{"compound": "gas-phase oxidative addition Pt(CH3)2(cod) + Cl2 → Pt(CH3)2(cod)Cl2", "system": "cod: 1,5-cyclooctadiene", "method": "r2SCAN-D4//ωB97X-D3(BJ)", "remark": "the same calculation in ωB97M-V missed its lab check on activation energies", "enthalpy of activation at 298 K (singlet pathway, from separated reactants) [kJ/mol]": 52.1}
{"compound": "palladium interstitial embedded in the layer of an unsupported 2H-MoSe2 monolayer", "method": "dielectric-dependent range-separated hybrid r2SCAN", "remark": "the same atoms are lower as another defect; such values missed their lab check", "(0/1+) defect level above the top of the valence band [eV]": 0.92, "(0/1+) defect level below the bottom of the conduction band [eV]": 1.51, "Fermi-level position of the +1/0 charge-state transition, with the vacuum level as zero [eV]": -5.06, "(1−/0) defect level above the top of the valence band [eV]": 1.88, "(1−/0) defect level below the bottom of the conduction band [eV]": 0.56, "Fermi-level position of the 0/-1 charge-state transition, with the vacuum level as zero [eV]": -4.11}
{"compound": "4H-silicon carbide", "system": "defect pair of a F substitutional on C and an Al substitutional on Si, 4H polytype, charge +1, spin 1/2, on the hexagonal site of Si and the quasi-cubic site of C, about Cs symmetry, nucleus: Si with 4 C at 1.84 to 1.90 Å, 3.15 Å from the atom with the most spin", "method": "PBEsol on HSE06 geometries", "remark": "this charge is never the stable one; the isotropic part lacks core polarization", "isotropic ²⁹Si hyperfine parameter A_iso [MHz]": -89.9, "anisotropic HF interaction constant b for ²⁹Si (defined by A∥ = a + 2b) [MHz]": -1.60}
{"compound": "OH-terminated α-cristobalite SiO2(101) with 4.9 single Si-OH groups per nm²", "system": "band of the Si-O stretch of OH bonded to Si (mixed with the bend of OH bonded to Si; the lower in wavenumber of 2 such; one mode per cell) at the reacting site after the step O-H* + Ru(EtCp)(dmpd) → O-Ru(dmpd)* + EtCpH (dmpd = 2,4-dimethylpentadienyl), supercell cross-section 1.6 nm²", "method": "rev-vdW-DF2", "remark": "not checked against measurements; the product may have lower forms", "infrared band strength per cell for out-of-plane polarisation [km/mol]": 83}